Computed values

Crystal	Case	Theory	Remark	Lowest resonant phonon-scattering frequency (sharp or broad, from the scattering phase shifts) [THz]
zinc-blende SiC	Sc_Si center, defect charge of -1	PBEsol (partly with r2SCAN force constants) + T-matrix	not checked against measurements; the defect's scattering is probably a little low; a charged defect's resonance can depend on the cell's size; from a small supercell, whose images affect the defect strongly	6.0